AgTaO3 (R3c); PBE0; formation energy: -2.11 eV/atom
KSbSe2 (P-1, no. 2); DFT (PBEsol); formation energy: -0.67 eV/atom